Calculations on the band of the antisymmetric deformation of CH3 bonded to C (4 modes per cell) at the reacting site after the step O-SiMe3* + AlMe2(OiPr) → O-AlMe(OiPr)* + SiMe4 (earlier: SiMe3(NMe2) binds at O-H and loses NMe2 as HNMe2) on α-cristobalite SiO2(101) with 4.9 single silanols per nm² (1.6 nm² cell) with r2SCAN+rVV10 (remark: such values missed their lab check in r2SCAN+rVV10; the product may have lower forms) yield a harmonic vibrational frequency of the band's lowest mode of 1466 cm⁻¹ and a harmonic wavenumber of the highest mode in the band of 1493 cm⁻¹.